First-principles data

Compound & Symmetry & Case & Theory & Calculated band gap [eV] \\
\hline
WMoP2I2 & Pmc21 & at 4 GPa & rev-vdW-DF2 & 0.00 \\
Ag2TaNbO6 & R3 & - & PBEsol & 1.93 \\
lutetium orthoaluminate & R3c, rhombohedral & fixed InAlO3 cell & r2SCAN & 5.89 \\
Cd2STe & P3m1 & -0.75% biaxial strain in the (0001) plane & HSE06 & 0.65 \\